formula  space group  case  functional  remark  result  observed
Ag4Cu  I4/mmm  Ag-site Au (next to 8 Ag and 4 Cu), substituted fraction x = 1/20  r2SCAN meta-GGA  -  lattice constant a 2.867 Å; lattice constant c 19.61 Å; mean distance from the doped site to its 12 nearest neighbours 2.822 Å; change in volume per atom 0.060 %  -
MgCu2Zn4  R-3m  (0001) surface plane, slab thickness = 18.5 Å  r2SCAN meta-GGA  -  mean distance to the nearest neighbour 2.488 Å; distance between the film's outermost nuclei 17.89 Å; shortest distance between two atoms 2.454 Å  -
Cr3Al4  I4/mmm  -  AM05  -  net magnetic moment 0.27 μB/atom  -
InGa2AlSe6  C2/c  -  mBEEF  -  hole mass (harmonic mean over directions) 0.325 m_e  -
MgCd4Zn3S8  Cm  -  r2SCAN meta-GGA  -  formation energy -0.97 eV/atom  -
La3Pt4Cd4  Immm  -  DFT (PBEsol)  -  volume 22.4 Å³/atom  -
AuCd-type NbPt  -  (100) surface plane, slab thickness = 4.6 Å  HSE06 hybrid DFT  -  theoretical band gap 0.00 eV  bulk NbPt (phase not stated): band gap 0 eV (a metal, no gap)
LaYAgZn  P4mm  Y-site Zr, substituted fraction x = 1/8  DFT-LDA  doubtful: it includes the strain energy of another functional's geometry  substitution energy 0.64 eV  -
Hf4Zr2C3O2  C2  -  DFT (PBEsol)  -  density of states within about 0.4 eV of the Fermi level 0.278 states/eV per atom; shear modulus (Hill average) 124.0 GPa; Young's modulus (Hill average) 309.8 GPa; energy of mixing from Zr6C3O2 and Hf6C3O2 in the C2/m structure -2.232 meV/atom; Poisson's ratio (Hill average) 0.250; longitudinal speed of sound in a polycrystal 5.782 km/s  -
strontium trisulfide  Aea2  (100) surface plane, slab thickness = 16.9 Å  DFT-LDA  -  electron affinity 3.61 eV  -
L12 TiPd3  Pm-3m  Pd-site As, substituted fraction x = 1/24  r2SCAN meta-GGA  -  substitution energy 1.94 eV  -
CaIr2Zn4  I4/mmm  -  r2SCAN+SOC  -  density of states within about 0.2 eV of the Fermi level 0.504 states/eV per atom  -
Cd4SnGeO8  C2/m  neutral vacant O site (next to 1 Ge), 28-atom cell, μ_i = μ_i(pure element)  HSE06 hybrid DFT  -  formation energy 2.93 eV  -
MoWSi6C8  Amm2  -  DFT-LDA  doubtful: it includes the strain energy of another functional's geometry  formation energy 0.24 eV/atom  -
Hf4C3  R-3m  (11-20) surface plane, slab thickness = 8.2 Å  rVV10  doubtful: it includes the strain energy of another functional's geometry  surface energy 3.13 J/m2  -
Y5SiSe5  P-1  neutral vacant Y site (site 3 of 3), 33-atom cell, μ_i = μ_i(pure element)  DFT (PBEsol)  doubtful: it relaxed to a cell whose proportions differ from the given one's by over 8%  formation energy 4.44 eV  -